DFT results

Al2O3 on Al0.25Ga0.75N(0001), mean line of the regular Al atoms inside the amorphous Al2O3 in a stack
functional: PBEsol ΔSCF on HSE06 geometries
remark: one small model of the interface; the glass has partly ordered; includes this model's interface dipole
energy separation between the Al 2p core level and the Al0.25Ga0.75N VBM, after calibration to one experimental XPS peak: 73.49 eV

β-trisilicon tetranitride (No. 176), Sb at the Si position (SbSi), spin magnetic moments of 0 and 1 μB in charge states +1 and 0, respectively
functional: DD-r2SCAN
remark: one charge is never the lowest (negative U)
offset ΔQ of the potential energy curve minima for charge states +1 and 0: 2.48 amu^½ Å
peak atomic displacement for the +1/0 charge-state pair: 0.23 angstrom

In2O3 in the amorphous state, O atom (bonded to 3 In; to 4 In without the defect; 3.36 Å from the defect) at an O vacancy (charge 0; the missing O was bonded to 4 In; nearest metals In at 1.8 Å, In at 2.0 Å, In at 2.6 Å, In at 3.0 Å and In at 3.7 Å)
functional: HSE06 on r2SCAN geometries
remark: such values missed their lab check; a learned potential made the glass; it may ionize in a larger cell
¹⁷O C_Q: 3.62 MHz

sphalerite-type GaN with B occupying 16.7% of the cation sublattice, 0 GPa, Ga40B8N48 quasirandom supercell, single configuration
functional: HSE06 on r2SCAN+rVV10 geometries
remark: this method missed its lab check
calculated bandgap energy (counting any defect levels): 3.6 eV

aqueous [TeO(H3SiO4)(OH)4]⁻, octahedral, singlet, ligand bound by 1 O, protonated at O ×3; ligand, in any protonation state: silicate
functional: ωB97M-V/SMD//B3LYP-D4 with 12 explicit outer waters
total charge on the outer waters from IAO population analysis: -0.01 e

amorphous ternary oxide containing gallium and zinc in a mole ratio of 1 to 5, O atom (bonded to 4 Zn at 1.93 to 2.05 Å) (the higher in coupling of 2 such), quenched sample no. 2, free of defects
functional: HSE06 on r2SCAN geometries
remark: such values missed their lab check; a learned potential made the glass
¹⁷O C_Q: 1.61 MHz

vacancy-compensated Mg-doped Pca2₁ ZrO2, Mg on 3.12% of cation sites and vacancies on 1.56% of O sites, Zr31MgO63 SQS (one configuration), (111) film strained biaxially by +1%, collective polarization reversal, o-t-o path
functional: PBEsol
remark: not checked against measurements
polarization switching barrier: 26.2 meV per formula unit
E_reversed − E_initial (dopants fixed in place): 6.1 meV per formula unit
switched charge density along c divided by two (P_s): 47.5 μC cm⁻²

isolated neutral Cr–Se atom pair, pair energy minus the sum of the isolated-atom energies, lowest state found
functional: scalar-relativistic r2SCAN
remark: not checked against measurements
interaction energy at a separation of 0.25 Å: 8641.1 eV
interaction energy at a separation of 0.3 Å: 5639.2 eV
interaction energy at a separation of 0.35 Å: 3899.9 eV
interaction energy at a separation of 0.4 Å: 2661.0 eV
interaction energy at a separation of 0.45 Å: 1851.1 eV
interaction energy at a separation of 0.5 Å: 1328.4 eV

bare Ru(0001) surface, reaction PhNMe2 → C8H10N* + H* (by C-H scission; PhNMe2 = N,N-dimethylaniline), lateral cell area: 1.01 nm²
functional: RPBE//r2SCAN+rVV10
remark: r2SCAN+rVV10 missed its lab check on barriers
E_a from the adsorbed state: 0.84 eV
apparent activation energy relative to the separated reactants: 0.30 eV

gaseous WF6(PMe3), name: hexafluoro(trimethylphosphine)tungsten
functional: binary-encounter-Bethe (BEB) theory on Hartree-Fock orbitals with an ωB97M-V threshold
remark: not checked against measurements; Hartree-Fock's electronic state may differ from DFT's
total electron ionization cross section at 100 eV: 19.1 Å²
total electron ionization cross section at 200 eV: 16.9 Å²
total electron ionization cross section at 500 eV: 10.8 Å²
total electron ionization cross section at 1000 eV: 6.76 Å²

layered hexagonal (held flat) Al0.67Sc0.33N with In on 16.7% of the cation sites, stress-free, one quasi-random Al24Sc16In8N48 cell
functional: r2SCAN+rVV10
effective coordination of N atoms: 4.4
mean bond distance of N to its bonded neighbours: 2.051 angstrom

aluminium (No. 225), bound vacancy–boron pair, B coordinated by 5 Al, vacancy formation energy included, B from B2H6 releasing H2
functional: r2SCAN+rVV10 on rescaled r2SCAN geometries
remark: not checked against measurements
heat of solution without zero-point correction: 2.20 eV
solution energy E_sol with r²SCAN ZPE: 1.86 eV

scandium monosilicide (No. 63), (110) surface, outer planes as cut: Sc/Sc/Si/Si at depths of 0.0/1.0/2.1/2.7 Å, axes: 4.0 × 9.9 × 3.7 Å
functional: r2SCAN+rVV10//rev-vdW-DF2
remark: not checked against measurements
vacuum work function: 3.7 eV

gas-phase dissociative electron attachment e⁻ + HfCpF2 → HfF2⁻ + Cp
functional: r2SCAN-D4//ωB97X-D3(BJ)
remark: not checked against measurements
thermochemical onset at 0 K: 3.57 eV

the gas-phase dissociative ionization e⁻ + Te(SH) → Te⁺ + SH + 2 e⁻
functional: ωB97M-V//ωB97X-D3(BJ)
remark: not checked against measurements
thermochemical onset at 0 K: 11.26 eV

gas-phase reaction [La(NH2)3]2 → 2 La(NH2)3
functional: r2SCAN-D4//PBE0-D3(BJ)
remark: not checked against measurements
dissociation enthalpy at 298 K: 216.7 kJ/mol

lone Co adatom on the Mn-alloyed Cu(100) surface, with Mn in 25% of top-layer sites
functional: transition-state theory on RPBE with PBEsol's prefactor
remark: not checked against measurements; the added element's arrangement is assumed
adatom hop rate per path along the easy diffusion direction at 25 °C: 160 s⁻¹
adatom hop rate per path along the easy diffusion direction at 100 °C: 20000 s⁻¹
adatom hop rate per path along the easy diffusion direction at 250 °C: 5e+06 s⁻¹
adatom hop rate per path along the easy diffusion direction at 400 °C: 1.1e+08 s⁻¹

Sb-doped m-ZrO2 (P21/c), 12.5 cat% Sb, with 3.12% compensating O vacancies, 0 GPa, Zr28Sb4O62 quasirandom supercell, single configuration
functional: PBEsol
remark: not checked against measurements
E − E_Pca2_1: -28.1 meV per formula unit

H interstitial near the m-ZrO2(001)/a-SiO2 interface, d = 6.3 Å from interface 1 into a-SiO2, bonding: 1 O (q = +1), 1 Si (q = -1)
functional: r2SCAN
remark: one site in one model; a metastable level in HSE06; its depth differs with its charge; the same calculation in HSE06 missed its lab check
thermodynamic transition level ε(0/-1) referenced to the valence band maximum of monoclinic ZrO2: 2.54 eV

amorphous 1:2:1 indium-gallium-zinc oxide, O atom (bonded to 2 In and 1 Ga; 3.70 Å from the defect) at an O vacancy holding two H (charge 0; as two H on metals; the missing O was bonded to 1 Ga and 3 Zn; nearest metals Zn at 1.7 Å, Zn at 1.9 Å, Zn at 1.9 Å, Ga at 2.4 Å and In at 3.5 Å)
functional: r2SCAN
remark: such values missed their lab check; a learned potential made the glass; includes a lasting rearrangement of the glass
¹⁷O C_Q: 5.56 MHz
EFG asymmetry parameter η: 0.69

hydroxylated α-Al2O3(0001) (15.3 bridging OH/nm²), band of the C-C stretch of CH bonded to two C and Hf (mixed with the bend of CH bonded to two C and Hf; the 2nd highest in wavenumber of 4 such; 2 modes per cell) at the reacting site after the step O-H* + Hf(MeCp)2Me(OMe) → O-Hf(MeCp)2(OMe)* + CH4, lateral cell size 1.4 nm²
functional: rev-vdW-DF2
remark: not checked against measurements; the product may have lower forms
IR intensity per cell with the field normal to the surface: 0.2 km/mol

iridium (No. 225), under (110)[1-10] shear, all other stress components relaxed
functional: RPBE
remark: not checked against measurements; in r2SCAN an instability sets in before the peak
engineering shear strain γ_m corresponding to the stress maximum: 24.5 %

amorphous 10:1:1 indium-gallium-zinc oxide, O atom (bonded to 4 In at 2.11 to 2.26 Å), quenched sample no. 2, free of defects
functional: HSE06 on r2SCAN geometries
remark: such values missed their lab check; a learned potential made the glass
¹⁷O C_Q: -2.88 MHz

gas-phase dissociation isoprene → CH3CCH2 + C2H3, parent molecule: 2-methyl-1,3-butadiene
functional: CCSD(T)//ωB97X-D3(BJ)
remark: not checked against measurements
bond dissociation energy at 0 K: 4.81 eV

amorphous 2:2:1 indium-gallium-zinc oxide, O atom (bonded to 3 In and 1 Zn; 3.46 Å from the defect) at interstitial H (charge -1; as a hydroxyl; nearest metals Zn at 2.3 Å, Zn at 2.4 Å, Ga at 2.7 Å, Zn at 2.7 Å and Ga at 2.7 Å)
functional: r2SCAN
remark: not checked against measurements; a learned potential made the glass; the structure isn't a minimum in HSE06; metals trap two of the electrons, and in HSE06 such forms are almost never as stable as charge +1; without the cell's charged background, about 0.2 eV higher per unit of positive charge; with the core hole its sign may differ
initial-state ΔBE(O 1s) vs. the O mean in the defect-free film: 0.51 eV
defect-induced initial-state shift in the O 1s binding energy of the same atom: 0.52 eV

appearance of F⁺ from gaseous RhF(CO)2 under electron impact (co-products: Rh(CO)2 + 2 e⁻)
functional: ωB97M-V//ωB97X-D3(BJ)
remark: not checked against measurements
thermochemical onset at 0 K: 21.82 eV

α-cristobalite SiO2(101) with 4.9 single Si-OH groups per nm², reaction O-SiMe2(NMe2)* + H2O → O-SiMe(NMe2)(OH)* + CH4 (co-reactant's ligand exchange; following O-H* + SiMe2(NMe2)2 → O-SiMe2(NMe2)* + HNMe2; the grafted Si is bonded to one O of the surface), 1.63 nm² slab cell
functional: HSE06-D3(BJ)//r2SCAN+rVV10
remark: not checked against measurements
adsorption energy prior to reaction, negative for binding: -0.74 eV
ΔE_rxn from the separated reactants to the separated products: -1.03 eV
ΔE_rxn from the separated reactants to the separated products, at the most favourable site found: -1.29 eV
product-complex energy relative to the separated reactants (products adsorbed, not yet desorbed): -1.22 eV
E_des (product): 0.19 eV

amorphous 2:1:1 indium-gallium-zinc oxide, O atom (bonded to 2 In and 2 Zn at 1.97 to 2.24 Å), quenched sample no. 1, free of defects
functional: LAK on r2SCAN geometries
remark: such values missed their lab check; a learned potential made the glass; the sign means little, as η is near 1
¹⁷O C_Q: -1.77 MHz

isolated Pb adatom on single-layer MoS2
functional: PBEsol
remark: the same calculation in r2SCAN+rVV10 missed its lab check on metal adatoms
adatom binding energy relative to the free atom (negative = bound): -1.124 eV

fcc Rh Σ9[1-10](221) STGB
functional: r2SCAN
remark: this method missed its lab check
grain boundary energy: 1.179 J/m²
ΔV/A: 0.27 angstrom

the reaction CH2* + O* → CH* + OH* on W(110)
functional: harmonic transition-state theory on rev-vdW-DF2
remark: this method missed its lab check on barriers
log10 of the site-normalized forward rate constant in s⁻¹ at unit coverages, 200 °C: 1.2
log10 of the site-normalized forward rate constant in s⁻¹ at unit coverages, 300 °C: 3.3
log10 of the site-normalized forward rate constant in s⁻¹ at unit coverages, 400 °C: 4.8
log10 of the site-normalized backward rate constant in s⁻¹ at unit coverages, 300 °C: 7.0

pristine Mo(110), ordered monolayer of the phosphonic acid C4H11O3P (R-PO(OH)2 → RPO3* + H2, R = butyl)
functional: optB88-vdW on rev-vdW-DF2 geometries
remark: not checked against measurements; a small difference, which magnifies errors
reaction energy per additional molecule as coverage goes from 3.58 to 4.09 nm⁻² (negative if favourable): -3.2 eV
reaction energy per additional molecule as coverage goes from 4.09 to 4.77 nm⁻² (negative if favourable): -3.2 eV